Calculated properties

r2SCAN, of the electrons alone, at long wavelengths gives Cs2BiReO6 (R3m, no. 160) a refractive index of 2.186 and a birefringence of 0.196.